First-principles data

orthorhombic Au3 Cu1 (110) surface [Pmmm, no. 47], 8.1 Å thin film | r2SCAN meta-GGA | avg. NN distance rNN 2.695 Å | film thickness t from the outermost nuclear positions 6.126 Å | separation of the closest pair of atoms 2.618 Å
hexagonal Au3 Ga6 Sr2 (10-10) surface [P-62m, no. 189], 20.3 Å thin film | HSE06 hybrid DFT | computed band gap 0.00 eV
triclinic Pb5 S7 Sn2 (010) surface [P-1, no. 2], 13.0 Å thin film | PET-OMat-S (machine-learned potential) | surface energy per unit area 0.17 J m⁻²
orthorhombic Al2 Ge1 O5 [Pnnm, no. 58] | HSE06+BSE | reflectivity at 589 nm 7.461 % | index of refraction n for 589 nm light 1.752
Ti3Rh4In [C2/m] | DFT (PBEsol) | density of states N(E) averaged over approximately EF ± 0.4 eV 0.822 states/eV per atom
tetragonal Au1 Fe1 Pt2 (110) surface [P4/mmm, no. 123], 5.9 Å thin film | PBEsol+DMFT | largest long-lived d-shell local moment in the paramagnetic state 2.973 μ_B | maximum instantaneous local moment of a d shell 3.103 μ_B
TaIrCoAl [R3m], neutral Ir vacancy, 32-atom cell | HSE06 hybrid DFT | computed largest eigenvalue gap in the neighborhood of the Fermi level 0.488 eV | computed electronic gap between occupied and empty levels 0.000 eV | net magnetic moment of the simulation cell (spin only) 1 μ_B | maximum local spin moment 1.823 μ_B
monoclinic Ag1 Ba2 Cu3 O4 [C2/m, no. 12] | DFT (PBEsol) | median optical transition energy 4.621 eV | alloy formation enthalpy from the I41/amd parent compounds BaCu2O2 and BaAg2O2 -2.574 meV atom⁻¹